## SrLaAlO4 [I4mm], Br_O center (site 2 of 3), 1 in 20
vdW-DF-C09 results
remark: doubtful
net μ_spin per cell: 0.071 μ_B
largest local spin magnetic moment μ_spin: 0.009 μ_B

## Ru2GeSi [P2_1], Mn_Ru center (next to 3 Ge, 6 Ru and 4 Si), 1 in 16
DFT-r2SCAN results
remark: doubtful: the moment doesn't fit the electron count, so bands are partly filled on this k-mesh
net μ_spin per cell: 3.963 μ_B
largest local spin magnetic moment μ_spin: 3.301 μ_B

## SnSi3O8 [P2/m], N_O center (site 4 of 4), 12.5% N
PW91 results
net μ_spin per cell: 1 μ_B
largest local spin magnetic moment μ_spin: 0.300 μ_B

## ZrNBr, S substituting for Br in a sheet, 12.5% S
DFT-PBE results
remark: doubtful
net μ_spin per cell: 0.013 μ_B
largest local spin magnetic moment μ_spin: 0.041 μ_B

## 6H-SiC [P6_3mc], N_C center (site 2 of 3), 1 in 24
rSCAN results
remark: doubtful
net μ_spin per cell: 0.161 μ_B
largest local spin magnetic moment μ_spin: 0.009 μ_B

## ZnSnAs2 [P3m1], neutral V_Sn center, 36-atom cell
DFT (LDA) results
remark: doubtful
net μ_spin per cell: 0.472 μ_B
largest local spin magnetic moment μ_spin: 0.331 μ_B

## RbNaF2 [R-3m], neutral V_F center, 28-atom cell
DFT-PBE results
net μ_spin per cell: 0.926 μ_B
largest local spin magnetic moment μ_spin: 0.020 μ_B

## rock-salt CsCl [Fm-3m], Te_Cl center, 1 in 16
DFT-PBEsol results
net μ_spin per cell: 1 μ_B
largest local spin magnetic moment μ_spin: 0.344 μ_B

## Y2TaNbO8 [P1], N_O center (site 3 of 8), 1 in 16
DFT-PBE results
net μ_spin per cell: 1 μ_B
largest local spin magnetic moment μ_spin: 0.677 μ_B

## InGa5N6 [R3], neutral N vacancy (site 3 of 4), 24-atom cell
optB88-vdW results
remark: doubtful: the moment doesn't fit the electron count, so bands are partly filled on this k-mesh
net μ_spin per cell: 0.561 μ_B
largest local spin magnetic moment μ_spin: 0.092 μ_B

## MgV2O6 [C2/m], neutral Vac_V center, 27-atom cell
DFT-PBEsol results
net μ_spin per cell: 1 μ_B
largest local spin magnetic moment μ_spin: 0.537 μ_B

## In3ScAl2N6 [P31m], Hg_In center, 1 in 9
DFT-PBE results
net μ_spin per cell: 0.999 μ_B
largest local spin magnetic moment μ_spin: 0.177 μ_B

## ZnInAlO4 [Imma], Ni_In center, 1 in 4
PBEsol+U results
net μ_spin per cell: 1 μ_B
largest local spin magnetic moment μ_spin: 0.968 μ_B

## thortveitite-type Mg2As2O7 [C2/m], Si_As center, 1 in 6
DFT (LDA) results
net μ_spin per cell: 1 μ_B
largest local spin magnetic moment μ_spin: 0.330 μ_B

## 2H-MoTe2 [P6_3/mmc], Fe_Mo center, under +2% of biaxial strain in the (0001) plane, 1 in 8
r2SCAN+rVV10 results
net μ_spin per cell: 2 μ_B
largest local spin magnetic moment μ_spin: 2.563 μ_B

## K2Mg2SbAs [C2/c], Se substituting for As, 1 in 4
DFT-r2SCAN results
remark: doubtful
net μ_spin per cell: 0.444 μ_B
largest local spin magnetic moment μ_spin: 0.020 μ_B

## CaCrF4 [I4/mcm], neutral V_F center, 24-atom cell
DFT (LDA) results
net μ_spin per cell: 17 μ_B
largest local spin magnetic moment μ_spin: 4.641 μ_B

## WMoS3Se [Cm], neutral V_Mo center, 36-atom cell
PBE+D3(BJ) results
net μ_spin per cell: 0.005 μ_B
largest local spin magnetic moment μ_spin: 0.001 μ_B

## HfZrSnSe6 [P3m1], neutral V_Se center (site 5 of 6), 36-atom cell
PBE+D3(BJ) results
remark: doubtful: the moment doesn't fit the electron count, so bands are partly filled on this k-mesh
net μ_spin per cell: 1.34 μ_B
largest local spin magnetic moment μ_spin: 0.204 μ_B

## Ba2ZrTiO6 [Fm-3m], neutral Ba vacancy, 40-atom cell
DFT-PBEsol results
remark: doubtful: the moment doesn't fit the electron count, so bands are partly filled on this k-mesh
net μ_spin per cell: 0.663 μ_B
largest local spin magnetic moment μ_spin: 0.029 μ_B

## Sn2SO3 [R-3m], neutral V_Sn center (6-fold site), 24-atom cell
DFT-PBEsol results
net μ_spin per cell: 4.001 μ_B
largest local spin magnetic moment μ_spin: 0.553 μ_B

## Si2GeN4 [P2_1/m], S_N center (site 2 of 4), 1 in 16
DFT (LDA) results
remark: doubtful: the moment doesn't fit the electron count, so bands are partly filled on this k-mesh
net μ_spin per cell: 0.501 μ_B
largest local spin magnetic moment μ_spin: 0.111 μ_B

## K2TaNbO6 [Fm-3m], neutral V_K center, 40-atom cell
AM05 results
remark: doubtful
net μ_spin per cell: 0.001 μ_B
largest local spin magnetic moment μ_spin: 0.000 μ_B

## YScIn2N4 [R3m], O_N center (next to 3 In and 3 Sc), 25% O
RPBE results
remark: doubtful
net μ_spin per cell: 0.362 μ_B
largest local spin magnetic moment μ_spin: 0.102 μ_B